{"compound": "SrCd₂Si₂", "space_group": "I4/mmm", "method": "DFT-PBEsol", "PBEsol temperature derivative of pressure at constant volume and 300 K [MPa/K]": 3.13}
{"compound": "LuThPd₂", "space_group": "Amm2", "method": "DFT-PBEsol", "PBEsol temperature derivative of pressure at constant volume and 300 K [MPa/K]": 2.97}
{"compound": "Ta₃Os", "space_group": "Pm3̄n", "method": "DFT-PBEsol", "PBEsol temperature derivative of pressure at constant volume and 300 K [MPa/K]": 4.15}
{"compound": "KGaO₂", "space_group": "P2₁2₁2₁", "method": "DFT-PBEsol", "PBEsol temperature derivative of pressure at constant volume and 300 K [MPa/K]": 3.05}